First-principles data

According to PBE+D3(BJ), InGaSSe (space group #156) has an atomic volume of 25.1 Å³ per atom.

At the DFT-PBEsol level, the (11-20) surface of GaAlNAs (space group #156) (5.3 Å thin film) shows a mean distance to the closest neighbouring atom of 2.004 angstrom, a slab thickness between the outermost nuclei of 4.536 angstrom and a closest atom–atom distance of 1.810 angstrom.

According to MACE-MPA-0 (machine-learned potential), neutral palladium on the nickel site (next to 5 Ni and 7 Pd) in PdNi (space group #12) (24-atom host supercell, Ni-rich regime) has an energy of formation of -0.04 eV.

At the DFT-PBEsol level, the (001) surface of chlorargyrite (AgCl) (5.4 Å thin film) shows an ionization potential (IP) of 5.71 eV. When AgCl (Fm-3m) is measured, the ionisation energy is 6 eV (photoemission threshold).